Task: estimate the ωB97M-V//r2SCAN+rVV10 result for ZrCp(NMe2)3 adsorbed on α-quartz SiO2(0001) with 9.7 geminal silanols per nm² (coverage 0.70 per nm², intact) (remark: the same calculation in r2SCAN+rVV10 missed its lab check).
Answer: adsorption energy (negative if bound) -0.87 eV

Q: What does ωB97M-V//ωB97X-D3(BJ) give for gaseous AlCl2(NCO) (name: dichloro(isocyanato)aluminium)?
A: The N 2p share of the orbital emptied by vertical ionization is 48 %, the O 2p share of the orbital emptied by vertical ionization is 29 %, the Cl 3p share of the orbital emptied by vertical ionization is 21 % and the root-mean-square radius of the orbital emptied by vertical ionization is 2.2 Å.

Task: estimate the r²SCAN result for an O atom (bonded to 2 In, 1 Ga and 1 Zn; 2.49 Å from the defect) at an O vacancy holding two H (charge 0; as two H on metals; the missing O was bonded to 2 In, 1 Ga and 1 Zn; nearest metals Ga at 2.1 Å, In at 2.2 Å, Zn at 2.3 Å, In at 2.5 Å and Zn at 3.2 Å) in InGaZnO₄ in the amorphous phase (remark: not checked against measurements; a learned potential made the glass; with the core hole its sign may differ).
Answer: initial-state O 1s binding-energy shift (relative to its element's mean in the defect-free film) -0.27 eV and initial-state O 1s binding-energy shift (relative to the same atom without the defect) 0.02 eV

Q: What does PBEsol on r2SCAN+rVV10 geometries give for a free-standing (11-20) film of 7 cation layers cut from wurtzite (P63mc) AlN (bare) (remark: not checked against measurements)?
A: The surface energy (mean of both faces) is 2.44 J/m2, the energy relative to the bulk wurtzite (P63mc) phase is 582.1 meV per cation and the magnitude of the difference between its faces' vacuum levels is 0.00 eV.

Task: estimate the LDA on r2SCAN+rVV10 geometries result for Sc in place of Ti at the head-to-tail 90° domain wall on (101) in tetragonal PbTiO3 (charge -1, defect at (0.5, 0.5, 0.5) of the non-polar parent's cell, one defect per 89 Å² of wall) (remark: not checked against measurements; the periodic cell distorts the wall's potential step; uncorrected for its images' field, which can attract the wall).
Answer: binding energy to the wall (positive if they attract) 0.117 eV and size of its energy difference between the two domains 0.000 eV

Q: What does CCSD(T) with measured sublimation enthalpies and rev-vdW-DF2's formation energy of the solid give for the reaction IrF6(g) + 7 AlI3(g) → IrAl(s) + 6 AlFI2(g) + 9/2 I2(g)?
A: The reaction enthalpy at 298 K is -8.01 eV.

Task: estimate the r2SCAN ΔSCF result for indium zinc oxide (amorphous, 5 In per 1 Zn) (defect-free, quenched sample 2) (remark: such values missed their lab check; a learned potential made the glass).
Answer: change in the mean binding-energy difference O 1s less In 3d (relative to crystalline In2O3) -0.16 eV and change in the mean binding-energy difference O 1s less Zn 2p (relative to crystalline ZnO) -0.41 eV

Task: estimate the RPBE//rev-vdW-DF2 result for the reaction Ti(N(CH3)2)2* + H* → Ti(N(CH3)2)* + HN(CH3)2* on Al-terminated Al3Ti(110) (remark: the saddle is only one stage's, and another may be higher; DFT didn't follow the whole path).
Answer: activation barrier from the separately adsorbed reactants 1.09 eV

Task: estimate the GGA-PBEsol result for diffusion of interstitial gallium in cubic diamond (C) (path: the lowest for long-range travel along one line, charge +1).
Answer: migration barrier 3.35 eV

Task: estimate the harmonic transition-state theory on r2SCAN+rVV10//rev-vdW-DF2 result for the elementary step BH₂* + * → BH* + H* on Ru(0001) (remark: the same calculation in rev-vdW-DF2 missed its lab check on barriers).
Answer: log10 of the forward rate constant in s⁻¹ (200 °C) 11.8, log10 of the forward rate constant in s⁻¹ (300 °C) 12.2, log10 of the forward rate constant in s⁻¹ (400 °C) 12.5 and log10 of the backward rate constant in s⁻¹ (300 °C, per site at unit coverages) 11.3

Task: estimate the detailed balance with unit sticking on optB88-vdW//rev-vdW-DF2 result for RuCp2 adsorbed on Al-terminated RuAl(100) (remark: the same calculation in rev-vdW-DF2 missed its lab check on binding energies).
Answer: log10 of the desorption rate constant in s⁻¹ (200 °C) 9.7, log10 of the desorption rate constant in s⁻¹ (300 °C) 10.7 and log10 of the desorption rate constant in s⁻¹ (400 °C) 11.4

Task: estimate the r2SCAN+rVV10 result for a free-standing (0001) film of 8 cation layers cut from α (corundum, R-3c) Al2O3 (indexed on a 4.8 × 4.8 × 13.0 Å cell, with 1 NH3 taken up on each face per 20 Å² cell) (remark: not checked against measurements; sensitive to the arrangement of H; the k-mesh can miss a band edge).
Answer: electron affinity (from the bulk band edge, mean of both faces) -4.34 eV

Q: What does B2GP-PLYP-D3(BJ)//ωB97X-D3(BJ) give for the gas-phase ion-pair formation e⁻ + SiF4(NH3) → SiF3(NH3)⁺ + F⁻ + e⁻ (remark: not checked against measurements)?
A: The thermochemical threshold energy at 0 K is 8.90 eV.

Q: What does GGA-PBEsol give for Nb at the Σ11 (332)[11̄0] symmetric tilt grain boundary in bcc Mo (one solute atom per 0.93 nm²) (remark: the same calculation in r2SCAN missed its lab check)?
A: The segregation energy from a substitutional site in bulk Mo (negative if bound) (most stable site) is -0.19 eV.

Q: What does r2SCAN+rVV10 give for the reaction [CH3O3S]* + Mo(CO)6 → [CH3O3S]Mo(CO)5* + CO at a full inhibitor layer of methanesulfonic acid (bound by MeSO3H + NH2* → CH3SO3* + NH3; 3.4 per nm²) on amorphous Si3N4 with 4.3 NH2 and 4.3 NH per nm² (1.16 nm² cell) (remark: one patch of a glass that a learned potential made; the slab has a lower form)?
A: The Bader charge of the reacting O atom at the transition state is -1.40 e, the Bader charge of the reacting Mo atom at the transition state is 1.45 e and the Bader charge of the reacting C atom at the transition state is 1.19 e.

Task: estimate the rev-vdW-DF2//r2SCAN+rVV10 result for the reaction AlCH3(g) → AlCH3* (adsorption of a growth species) on 2×2 Ga adatom structure of clean GaN(0001̄) (1.05 nm² cell) (remark: not checked against measurements; a bond of the slab itself opens).
Answer: adsorption energy (negative if bound) -5.01 eV

Q: What does r²SCAN give for Se_C in 3C-SiC (F4̄3m) (charge +2)?
A: The on-site force constant of Se (in any direction) is 22.3 eV/Å².

Q: What does harmonic transition-state theory on rev-vdW-DF2 give for CHCHCHCHC* + O* → CCHCHCHC* + OH* on Rh(111) (remark: this method missed its lab check on barriers)?
A: The log10 of the forward rate constant in s⁻¹ (200 °C, per site at unit coverages) is 0.3, the log10 of the forward rate constant in s⁻¹ (300 °C, per site at unit coverages) is 2.7, the log10 of the forward rate constant in s⁻¹ (400 °C, per site at unit coverages) is 4.4 and the log10 of the backward rate constant in s⁻¹ (300 °C, per site at unit coverages) is 2.1.

Q: What does scalar-relativistic LDA give for a free pair of neutral calcium atoms (lowest electronic state found, relative to the separate atoms) (remark: not checked against measurements)?
A: The interaction energy (0.2 Å apart) is 7765.0 eV, the interaction energy (0.25 Å apart) is 4985.5 eV, the interaction energy (0.3 Å apart) is 3290.3 eV, the interaction energy (0.35 Å apart) is 2255.4 eV, the interaction energy (0.4 Å apart) is 1602.3 eV and the interaction energy (0.45 Å apart) is 1169.1 eV.

Q: What does r2SCAN+rVV10 give for B₂H₆ on the fluorinated (001) surface of monoclinic HfO₂ carrying 7.6 bridging F atoms per nm² (coverage 0.95 per nm², intact) (remark: not checked against measurements; one of several forms of this termination; the surface is metastable, as it has a lower form; at best metastable, as a reacted form is lower in r2SCAN+rVV10)?
A: The adsorption energy (negative if bound) is -0.55 eV.

Task: estimate the harmonic transition-state theory on optB88-vdW//rev-vdW-DF2 result for the reaction TiBr4* → TiBr3* + Br* on Si-terminated C54-TiSi2(111) precovered with 8.8 Br per nm² (1.36 nm² cell) (remark: the same calculation in rev-vdW-DF2 missed its lab check on clean surfaces' barriers; the surface itself rearranges; it may split as it lands; the layer has a lower arrangement that the search missed; the barrier may be too high, as the path starts above the reactants' lowest state; the layer rearranges into a higher form than its reference, and a lower one may exist; the search may have missed a lower arrangement of the layer; may include a further rebuilding of the surface; the layer is metastable; DFT didn't follow the whole path; may be too fast, as any rise to the separated fragments isn't counted).
Answer: log10 of the forward rate constant in s⁻¹ (200 °C) -17.9, log10 of the forward rate constant in s⁻¹ (300 °C) -12.6 and log10 of the forward rate constant in s⁻¹ (400 °C) -9.0

Q: What does RPBE + defect scattering theory give for aluminum-site chlorine in Al8Mo3 (#12) (Al on Wyckoff site 4i with its nearest neighbor (Al) at 2.65 Å, monoclinic β = 101°) (remark: not checked against measurements; only the initial slope, as a whole at.% may add far less; may not be converged with the cell's size)?
A: The residual resistivity in the dilute limit (averaged over directions) is 4800 μΩ cm per at.%.

Q: What does r2SCAN+rVV10 give for the reaction O-H* + Zr(NMe2)4 → O-Zr(NMe2)3* + HNMe2 (Zr(NMe2)4 = tetrakis(dimethylamido)zirconium) on hydroxylated m-ZrO₂(1̄11) surface (4.5 bridging OH/nm²) (1.33 nm² cell)?
A: The Bader charge of the reacting H atom at the transition state is 0.58 e, the Bader charge of the reacting Zr atom at the transition state is 2.48 e and the Bader charge of the reacting N atom at the transition state is -1.22 e.

Task: estimate the PBEsol (partly with r2SCAN force constants) + T-matrix and Boltzmann transport result for N_As in cubic BAs (F4̄3m) (charge -1, 1 unpaired electron, N relaxed off the site, no free-carrier scattering, 1e20 defects/cm³) (remark: the same calculation in r2SCAN missed its lab check on dopants that give free carriers; leaves out scattering by the defect's spin or reorientation; from a small supercell, whose images affect the defect strongly).
Answer: lattice thermal conductivity at 300 K (with only the defect's mass change) 225 W/(m K) and lattice thermal conductivity at 300 K (with only the defect's force-constant change) 140 W/(m K)